| Crystal | Case | Method | Remark | Adsorption energy (negative if bound) [eV] |
|---|---|---|---|---|
| RuCp2 adsorbed on bare zinc-blende ZnS(110) | 0.82 intact molecules per nm² | RPBE-D3//r2SCAN+rVV10 | the same calculation in r2SCAN+rVV10 missed its lab check | -0.63 |